Crystal & Symmetry & Theory & Remark & ΔH$_{mix}$ relative to SiGe (F-43m) and SiC (F-43m) [meV atom⁻¹] \\
\hline
CGe$_{3}$Si$_{4}$ & P-43m & DFT-PBE & doubtful: it includes the strain energy of another functional's geometry & 281.2 \\
Si2GeC & P-4m2 & GFN1-xTB (tight binding) & doubtful: the cell and its end members may not have kept one structure & 196.2 \\